Simulation summary

- rhombohedral Mn7In2O10 (R3m): r2SCAN+U formation enthalpy -1.9 eV per atom